DFT results

We ran DD-r2SCANH on Rb6H4IBr in C2/m (lattice parameters set to Cs6H4IBr values) and found that its calculated minimum vertical band gap is 5.836 eV.